crystal; space group; case; method; calculated band gap [eV]
Y₂InCu₃; P4mm; on the lattice of Y2AgCu3; HSE06; 0.0